Simulation summary

At the r2SCAN level, Ti3AlB4 [Pmmm, No. 47] (remark: metallic, and in good metals electrons carry most of the heat) shows a Wiedemann–Franz estimate of κ_e at room temperature of 27 W/m·K, a B/G of 1.08, a compressional wave velocity of 10.2 km/s, a transverse sound velocity of 6.56 km/s, an average sound speed v_avg of 7.20 km/s, a Debye temperature (Θ_D) of 986 K and a minimum phonon thermal conductivity of 2.7 W/m·K.
According to r2SCAN, SrZnIn [C2/m, No. 12] (remark: metallic, and in good metals electrons carry most of the heat) has a B/G of 1.55, a compressional wave velocity of 3.70 km/s, a transverse sound velocity of 2.18 km/s, an average sound speed v_avg of 2.41 km/s, a Debye temperature (Θ_D) of 241 K and a minimum phonon thermal conductivity of 0.50 W/m·K.
At the r2SCAN+U level, BaLa2Mn3O9 [P-3c1, No. 165] shows an abs(C_Q) for La of 5.03 MHz and a highest La NQR frequency of 1.08 MHz.
According to r2SCAN, LaPd2Si2 [P4/nmm, No. 129] has a maximum ρλ over the transport axes of 27.6 ×10⁻¹⁶ Ω m².
According to r2SCAN+U, LiNpVO6 [P-1, No. 2] has a valence band edge splitting ΔE_v between spin channels of 0.31 eV and a conduction band edge splitting ΔE_c between spin channels of 0.42 eV.
According to HSE06, FeHC5O4 [C2/m, No. 12] has a calculated smallest direct gap of 1.53 eV.
At the r2SCAN level, HfFeH3 [Cmcm, No. 63] shows a Fe–H nearest-neighbor distance of 1.58 Å and a Hf–H nearest-neighbor distance of 2.14 Å.
According to r2SCAN, CaAuAl [P21/m] has a volume per atom of 21.3 Å³/atom.
According to r2SCAN+rVV10, KLi2BiCl6 [R-3, No. 148] has a calculated bandgap of 4.25 eV.
According to r2SCAN+rVV10, ReH6Cl12 [P-1, No. 2] has a valence band edge splitting ΔE_v between spin channels of 1.07 eV and a conduction band edge splitting ΔE_c between spin channels of 0.36 eV.
According to r2SCAN+rVV10, CsCu3TiSe4 [P21/m] has a 5p-projected electron count per Cs site in the occupied bands of 6.0, a centre of gravity of the occupied Cs 5p states with respect to the top of the valence band of -8.53 eV, a 3d-projected electron count per Cu site in the occupied bands of 9.7, a centre of gravity of the occupied Cu 3d states with respect to the top of the valence band of -2.31 eV, a 3d-projected electron count per Ti site in the occupied bands of 2.8 and a centre of gravity of the occupied Ti 3d states with respect to the top of the valence band of -2.47 eV.
At the r2SCAN level, Cs2CdCr4O14·2H2O [P-1, No. 2] shows a B/G of 2.70, a compressional wave velocity of 3.23 km/s, a transverse sound velocity of 1.61 km/s, an average sound speed v_avg of 1.81 km/s, a Debye temperature (Θ_D) of 215 K and a minimum phonon thermal conductivity of 0.57 W/m·K.
At the r2SCAN level, SrAuSbTe3 [P2_1/m, No. 11] shows an electronic band gap at the r2SCAN level without SOC of 0.57 eV.
At the r2SCAN level, Ca2PtAuN [P4/mmm, No. 123] (remark: metallic, and in good metals electrons carry most of the heat) shows a B/G of 2.05, a compressional wave velocity of 4.10 km/s, a transverse sound velocity of 2.23 km/s, an average sound speed v_avg of 2.49 km/s, a Debye temperature (Θ_D) of 276 K and a minimum phonon thermal conductivity of 0.66 W/m·K.
According to r2SCAN+rVV10, Mg3Si4O10(O2) [Cc] has a compression modulus of 71 GPa.
At the r2SCAN+U shifted to the HSE06 gap level, Ba4CeMn3O12 [R-3m, No. 166] shows a direct absorption onset at α = 1 μm⁻¹ of 3.97 eV, a calculated excess of the optical onset over the energy gap of 0.18 eV, a direct absorption onset at α = 10 μm⁻¹ of 4.13 eV, a linear absorption coefficient (direct transitions, 589 nm) of 0.00 per μm and a theoretical maximum power conversion efficiency of a 0.5 μm thick solar cell from direct absorption of 0.0 %.